DFT results

Calculations on the point defect Mg_Pd (site 1 of 2) in D022 TaPd₃ (space group I4/mmm, tetragonal) (1 in 27) with PBEsol yield a density of states within about 0.4 eV of the Fermi level of 0.416 states/eV per atom.
With PET-OMat-S (machine-learned potential), we obtain for Au substituting for Pt in BaTiPt (space group P4/nmm) (1 in 8) (remark: doubtful: it relaxed to a cell whose proportions differ from the given one's by over 8%) a substitution energy of 1.05 eV.
With optPBE-vdW, we obtain for Al substituting for Sn in Pd9CuSn2 (space group P4/mmm) (1 in 4) a density of states within about 0.4 eV of the Fermi level of 0.840 states/eV per atom.
With r²SCAN+rVV10, we obtain for the point defect Sb_Ge (site 3 of 4) in ordered Ge₀.₇Si₀.₃ (space group I4̄m2, tetragonal) (1 in 21) (remark: doubtful: it includes the strain energy of another functional's geometry) a substitution energy of 1.15 eV.
With HISS, we obtain for PdGeBi(001) (space group C2/m, monoclinic) (15.0 Å film) (remark: doubtful) a work function of 4.25 eV.
With PBEsol, we obtain for BaYIn₂(110) (space group P4/mmm, tetragonal) (8.3 Å film) a work function of 3.16 eV.
Calculations on a thin film exposing the (110) face of TiPd₂Sn (about 9 Å thick, with Fe for the outermost Pd) with PBEsol (remark: doubtful) yield a work function of 4.08 eV.
With HSE12, we obtain for TiTaAl(101̄0) (space group P6₃/mmc, hexagonal) (11.8 Å film) a calculated band gap of 0.00 eV.
With MGGAC, we obtain for La₂Y₂Sb₃Bi (space group I4/mmm, tetragonal) (remark: doubtful: the average over energy may be far from the value at the Fermi level itself, and can even change the other way) a density of states within about 0.4 eV of the Fermi level of 0.095 states/eV per atom.
Calculations on Pt₅Zn (space group P4/mmm, tetragonal) with PET-OMat-S (machine-learned potential) yield a lowest optical phonon at the zone centre (negative if imaginary) of 47.86 cm⁻¹.
Calculations on W₄Ni₃ (space group Cm, monoclinic) with WC yield a density of states within about 0.2 eV of the Fermi level of 0.908 states/eV per atom.
With r²SCAN, we obtain for the point defect Te_Ga⁰ in ordered In₀.₆Ga₀.₄Te (space group C2/m, monoclinic) (30-atom cell, from the pure elements) a formation energy of 0.88 eV.